Calculated properties

TS geometry for migration of atomic phosphorus into the IrSi(011) surface terminated by Si, b shortest, c longest axis, 1.3 P atoms/nm², between the most stable site up to 2.15 Å below the surface and the most stable one 2.15–4.3 Å below / rev-vdW-DF2 (remark: a whole plane shifted sideways, so it may depend on the slab's size; the saddle leads to a state with a displaced host atom) / signed vertical distance of P above the clean slab's top atoms: -2.49 Å / P–Ir nearest-neighbour distance: 2.16 Å / P–Si nearest-neighbour distance: 2.47 Å / atoms-in-molecules (AIM) charge of phosphorus: 0.12 e
amorphous indium gallium oxide with an atomic In:Ga ratio of 3:1, O atom (bonded to 3 In and 1 Ga; 2.62 Å from the defect) at an O vacancy holding two H (charge +2; as one H on metal and a hydroxyl; the missing O was bonded to 3 In and 1 Ga; nearest metals In at 2.1 Å, Ga at 2.2 Å, In at 2.2 Å, In at 2.5 Å and In at 3.4 Å) / HSE06 on r2SCAN geometries (remark: such values missed their lab check; a learned potential made the glass) / oxygen-17 quadrupolar coupling C_Q: -2.40 MHz
amorphous In2O3, In atom (with a share of the trapped electrons; neighbours O at 2.14, 2.17, 2.24 and 2.24 Å; nearest metal In at 3.09 Å; 1.69 Å from the defect) at an O vacancy (charge 0; the missing O was bonded to 4 In; nearest metals In at 1.7 Å, In at 2.0 Å, In at 2.3 Å, In at 2.7 Å and In at 3.4 Å) / r2SCAN ΔSCF (remark: not checked against measurements; a learned potential made the glass) / In 3d core-level shift (CLS) from the mean In binding energy in the pristine film: -0.18 eV
β-Si3N4(0001) with a mixed termination of 6.0 NH and 6.0 Cl per nm², etch step (*N)2(*NH)SiCl + H2O(g) → (*N)(*NH)SiCl(OH) + *NH (H2O breaking the Si-N back bond (to *N)), periodic slab with a lateral area of 1.50 nm² / transition-state theory on HSE06-D3(BJ)//r2SCAN+rVV10 (remark: r2SCAN+rVV10 missed its lab check on barriers) / log base 10 of the number of barrier crossings per second per open site from the gas at 25 °C and 1 Torr: -35.6 / log base 10 of the number of barrier crossings per second per open site from the gas at 250 °C and 1 Torr: -19.6 / log base 10 of the number of barrier crossings per second per open site from the gas at 600 °C and 1 Torr: -11.0 / log10 of the rate constant in s⁻¹ for reaction from the adsorbed state at 25 °C: -29.8